DFT results

ordered BaZr0.5Ti0.5O3 in P4/mmm, No. 123 / PBE / length of lattice vector a: 5.830 Å / c-axis lattice parameter: 4.160 Å / crystallographic density Dx: 5.986 g/cm^3 / mean NN distance: 2.206 Å / minimum first-shell distance around Ti: 1.998 Å / longest Ti–X distance (X = first-shell neighbor): 2.080 Å